* (010)-oriented Ba5Cd2Sb4O2 surface (space group C2/m), outermost layer Ba5Cd2Sb4O2, subsurface Ba5Cd2Sb4O2: r2SCAN+rVV10 surface relaxation Δz of the outer Cd atoms (relative to the slab center, outward positive) -0.09 angstrom, surface relaxation Δz of the outer O atoms (relative to the slab center, outward positive) -0.26 angstrom
* wurtzite ZnTe (space group P63mc), (11-20) surface, ending in ZnTe over ZnTe: r2SCAN+rVV10 surface relaxation Δz of the outer Zn atoms (relative to the slab center, outward positive) -0.54 angstrom, surface relaxation Δz of the outer Te atoms (relative to the slab center, outward positive) 0.18 angstrom
* (-111)-oriented C5H9CdClN2S3 surface (space group P-1), outermost layer 3 H, subsurface H: r2SCAN+rVV10 surface relaxation Δz of the outer H atoms (relative to the slab center, outward positive) 0.00 angstrom
* (001)-oriented TiRhSi surface (space group Pnma), outermost layer Rh, subsurface Si: DFT (r2SCAN) surface relaxation Δz of the outer Rh atoms (relative to the slab center, outward positive) -0.19 angstrom
* (010)-oriented Ba4YPt3O12 surface (space group C2/m), outermost layer 2 O, subsurface 2 O and Ba4YPt3O4: DFT (r2SCAN) surface relaxation Δz of the outer O atoms (relative to the slab center, outward positive) -0.45 angstrom
* (010)-oriented Zr6ON2 surface (space group Pnnm), outermost layer 3 Zr, subsurface ON2: DFT (r2SCAN) surface relaxation Δz of the outer Zr atoms (relative to the slab center, outward positive) -0.23 angstrom
* BaMgGe (space group P4/nmm), (100) surface, ending in half a plane of BaMgGe over BaMgGe: DFT (r2SCAN) surface relaxation Δz of the outer Mg atoms (relative to the slab center, outward positive) -0.21 angstrom, surface relaxation Δz of the outer Ba atoms (relative to the slab center, outward positive) -0.04 angstrom, surface relaxation Δz of the outer Ge atoms (relative to the slab center, outward positive) -0.27 angstrom
* CsSnI3 (space group P4/mbm), (110) surface, ending in half a plane of Sn2I2 over I: r2SCAN+rVV10 surface relaxation Δz of the outer Sn atoms (relative to the slab center, outward positive) -0.21 angstrom, surface relaxation Δz of the outer I atoms (relative to the slab center, outward positive) -0.52 angstrom
* (10-2)-oriented BiTa3O9 surface (space group P2_1/m), outermost layer 2 O, subsurface 2 O and O: DFT (r2SCAN) surface relaxation Δz of the outer O atoms (relative to the slab center, outward positive) -0.94 angstrom
* fluorite-type PtGa2 (space group Fm-3m), (110) surface, ending in PtGa2 over PtGa2: DFT (r2SCAN) surface relaxation Δz of the outer Pt atoms (relative to the slab center, outward positive) -0.09 angstrom, surface relaxation Δz of the outer Ga atoms (relative to the slab center, outward positive) -0.03 angstrom
* (001)-oriented MgPtSi surface (space group Pnma), outermost layer Mg, subsurface Si: DFT (r2SCAN) surface relaxation Δz of the outer Mg atoms (relative to the slab center, outward positive) -0.19 angstrom
* (001)-oriented Fe5SiB2 surface (space group I4/mcm), outermost layer a half-occupied layer of Si, subsurface 2 Fe: DFT (r2SCAN) surface relaxation Δz of the outer Si atoms (relative to the slab center, outward positive) -0.02 angstrom
* (010)-oriented Ag2GeTe3 surface (space group Cc), outermost layer Te, subsurface GeTe: r2SCAN+rVV10 surface relaxation Δz of the outer Te atoms (relative to the slab center, outward positive) 0.24 angstrom
* (110)-oriented ullmannite-type PdSbS surface (space group P2_13), outermost layer S, subsurface Pd2SbS: DFT (r2SCAN) surface relaxation Δz of the outer S atoms (relative to the slab center, outward positive) -0.05 angstrom
* Hf2GaC (space group R-3m), (10-14) surface, ending in Hf over GaC: DFT (r2SCAN) surface relaxation Δz of the outer Hf atoms (relative to the slab center, outward positive) -0.07 angstrom
* (110)-oriented CaCu4Al8 surface (space group I4/mmm), outermost layer a half-occupied layer of CaCu2, subsurface 2 Al: DFT (r2SCAN) surface relaxation Δz of the outer Ca atoms (relative to the slab center, outward positive) 0.04 angstrom, surface relaxation Δz of the outer Cu atoms (relative to the slab center, outward positive) -0.32 angstrom
* (110)-oriented KBi2CuS4 surface (space group Cmc2_1), outermost layer S, subsurface Bi: DFT (r2SCAN) surface relaxation Δz of the outer S atoms (relative to the slab center, outward positive) 0.01 angstrom
* (100)-oriented CaFe2O4-type BaDy2S4 surface, outermost layer Ba, subsurface S: r2SCAN+rVV10 surface relaxation Δz of the outer Ba atoms (relative to the slab center, outward positive) -0.30 angstrom
* (0001)-oriented Zr2VMo3 surface (space group R-3m), outermost layer a half-occupied layer of V, subsurface Zr: DFT (r2SCAN) surface relaxation Δz of the outer V atoms (relative to the slab center, outward positive) -0.34 angstrom
* Ti3IrPtIn3 (space group P-6), (0001) surface, ending in half a plane of Ti over IrPtIn3: DFT (r2SCAN) surface relaxation Δz of the outer Ti atoms (relative to the slab center, outward positive) -0.32 angstrom
* (111)-oriented Bi2Cu5B4O14 surface (space group P-1), outermost layer O, subsurface Bi: DFT (r2SCAN) surface relaxation Δz of the outer O atoms (relative to the slab center, outward positive) 0.05 angstrom
* (001)-oriented CuNbTe2 surface (space group P2_1/m), outermost layer Cu, subsurface Te: DFT (r2SCAN) surface relaxation Δz of the outer Cu atoms (relative to the slab center, outward positive) -0.30 angstrom
* (001)-oriented Co(BF4)F surface (space group C2/c), outermost layer a half-occupied layer of Co, subsurface F: r2SCAN+U surface relaxation Δz of the outer Co atoms (relative to the slab center, outward positive) -1.55 angstrom
* (102)-oriented Hf2MnCo surface (space group P4/mmm), outermost layer Hf2MnCo, subsurface Hf2MnCo: DFT (r2SCAN) surface relaxation Δz of the outer Hf atoms (relative to the slab center, outward positive) 0.05 angstrom, surface relaxation Δz of the outer Mn atoms (relative to the slab center, outward positive) 0.17 angstrom, surface relaxation Δz of the outer Co atoms (relative to the slab center, outward positive) -0.30 angstrom
* (10-2)-oriented BaBi2 surface (space group P2_1/m), outermost layer Bi, subsurface BaBi: r2SCAN+rVV10 surface relaxation Δz of the outer Bi atoms (relative to the slab center, outward positive) 0.03 angstrom
* (100)-oriented Ti2Ga3 surface (space group P4/m), outermost layer a half-occupied layer of Ga, subsurface Ga and Ti: DFT (r2SCAN) surface relaxation Δz of the outer Ga atoms (relative to the slab center, outward positive) -0.02 angstrom
* HgWO4 (space group C2/c), (110) surface, ending in half a plane of Hg over O: DFT (r2SCAN) surface relaxation Δz of the outer Hg atoms (relative to the slab center, outward positive) -0.47 angstrom
* (101)-oriented D0c Pt3Al surface, outermost layer Pt, subsurface PtAl: DFT (r2SCAN) surface relaxation Δz of the outer Pt atoms (relative to the slab center, outward positive) -0.10 angstrom
* AcCl3 (space group P63/m), (11-20) surface, ending in Cl over Cl: r2SCAN+rVV10 surface relaxation Δz of the outer Cl atoms (relative to the slab center, outward positive) -0.08 angstrom
* BaY4S6 (space group Cmcm), (100) surface, ending in BaY4S6 over BaY4S6: DFT (r2SCAN) surface relaxation Δz of the outer Ba atoms (relative to the slab center, outward positive) 0.04 angstrom, surface relaxation Δz of the outer Y atoms (relative to the slab center, outward positive) -0.30 angstrom
* (101)-oriented TbNi2B2C surface (space group I4/mmm), outermost layer a half-occupied layer of Tb, subsurface Ni: DFT (r2SCAN) surface relaxation Δz of the outer Tb atoms (relative to the slab center, outward positive) -0.21 angstrom
* TbSb (terbium antimonide) (space group Fm-3m), (111) surface plane, outermost layer a half-occupied layer of Sb, subsurface Tb: r2SCAN+rVV10 surface relaxation Δz of the outer Sb atoms (relative to the slab center, outward positive) -0.03 angstrom